compound & space group & case & method & remark & result & experimental value \\
\hline
Ni$_2$PdCo$_2$ & C2/m & - & EAM (force field) & - & isotropic shear modulus μ (Hill approximation) 57.30 GPa; aggregate Young's modulus Y (VRH) 154.2 GPa; ν$_H$ 0.346; longitudinal sound velocity v$_l$ (polycrystalline) 5.052 km/s; polycrystalline shear wave velocity 2.454 km/s; elastic-constant Debye temperature T$_D$ 359.3 K & - \\
Cu2GaAlOSe3 & P1 & on the lattice of Cu2InAlOSe3 & PBEsol & without LO-TO splitting & highest Γ-point phonon frequency 700 cm^-1 & - \\
MoAs$_2$ & C2/m & uniaxially strained by +1.5% along [001] & HSE06 & - & computed E$_g$ 0.00 eV & unstrained MoAs2 (C2/m): band gap = 0 eV (a metal, no gap) \\
As4S3O & P1 & - & r2SCAN+D3(BJ) & - & maximum first-shell bond length around sulfur 2.323 Å & - \\
Nb$_5$VN$_6$ & R32 & - & SevenNet-l3i5 (machine-learned potential) & - & incompressibility 280 GPa & - \\
ordered Sc$_{0.875}$In$_{0.125}$N & Cmmm & - & PBEsol & - & volume 11.3 Å^3/atom & - \\
HfCuN$_2$ & P3m1 & - & r2SCAN & - & frequency of the lowest Γ-point optical mode (negative values denote imaginary frequencies) 79.76 cm^-1 & - \\
Ga$_2$MgTe$_2$Se$_2$ & C2 & - & rev-vdW-DF2 & - & reciprocal of the direction-averaged inverse hole effective mass 0.269 mₑ & - \\
SnCu$_4$ & I4/m & - & r2SCAN+SOC & - & volume 13.5 Å^3/atom & - \\
barium monoferrite (BaFe2S4) & I4/m & - & HSE06 & - & computed smallest direct gap 2.726 eV; maximum site-projected spin moment 3.674 Bohr magnetons & - \\
Mg2ScAu & F-43m & - & r2SCAN+SOC & - & formation energy -0.48 eV/atom & - \\
TaLuO$_4$ & Cmc2$_1$ & - & HSE06 & - & computed smallest direct gap 5.481 eV; reciprocal of the direction-averaged inverse hole effective mass 1.873 mₑ; isotropic shear modulus μ (Hill approximation) 69.97 GPa; aggregate Young's modulus Y (VRH) 174.9 GPa; ν$_H$ 0.250; longitudinal sound velocity v$_l$ (polycrystalline) 4.862 km/s & - \\
PtPdSe4 & C2/m & -1.5% biaxial strain in the (100) plane & rVV10 & - & volume 21.2 Å^3/atom & - \\
PtRuP & F$\bar{4}$3m & - & PBEsol & without LO-TO splitting & highest Γ-point phonon frequency 327 cm^-1 & - \\
Ga$_2$In$_2$LuN$_5$ & Imm2 & - & PET-MAD-S 1.6+D3(BJ) (machine-learned potential) & without LO-TO splitting & highest Γ-point phonon frequency 659 cm^-1 & - \\
MoSnS4 & I-4 & on the lattice of HfSnS4 & SOGGA11-X & doubtful & computed smallest direct gap 1.208 eV & - \\
ordered In$_{0.875}$Al$_{0.125}$P & R3m & - & PET-MAD-S 1.6+D3(BJ) (machine-learned potential) & - & isotropic shear modulus μ (Hill approximation) 31.35 GPa; aggregate Young's modulus Y (VRH) 81.61 GPa; elastic tensor component C$_{11}$ 117.5 GPa; elastic tensor component C$_{12}$ 47.60 GPa; elastic tensor component C$_{13}$ 39.51 GPa; elastic tensor component C$_{33}$ 128.4 GPa & - \\
I$_4$BrCl & P1 & - & PET-OMAD-S+D3(BJ) (machine-learned potential) & - & formation energy -0.51 eV/atom & - \\
TiLa$_2$CaO$_6$ & C2/m & - & PBEsol & - & formation energy -3.35 eV/atom & - \\
ordered Li$_3$As$_{0.5}$P$_{0.5}$ & P$\bar{6}$m2 & - & PET-OMat-S (machine-learned potential) & - & volume 15.3 Å^3/atom & - \\
AlInBaGe$_2$ & P3m1 & - & PBEsol & - & calculated density 5.419 g/cm3; mean NN distance 2.787 Å; length of lattice vector a 4.409 Å; c lattice constant 7.725 Å; mean bond length between the Ba site and its 6 nearest neighbours 3.292 Å & - \\
TaCu$_3$S$_3$Se & R3m & - & PBEsol & - & reciprocal of the direction-averaged inverse hole effective mass 0.684 mₑ; isotropic shear modulus μ (Hill approximation) 27.50 GPa; aggregate Young's modulus Y (VRH) 68.33 GPa; elastic tensor component C$_{11}$ 77.05 GPa; elastic tensor component C$_{12}$ 22.57 GPa & - \\
GaCo$_2$Ge & Fm$\bar{3}$m & biaxially strained by +4.5% in the (001) plane, cell otherwise fixed & MACE-MPA-0 (machine-learned potential) & - & frequency of the lowest Γ-point optical mode (negative values denote imaginary frequencies) 93.58 cm^-1 & - \\
AlCuPtZr & F$\bar{4}$3m & - & MACE-MPA-0 (machine-learned potential) & - & frequency of the lowest Γ-point optical mode (negative values denote imaginary frequencies) 92.36 cm^-1 & - \\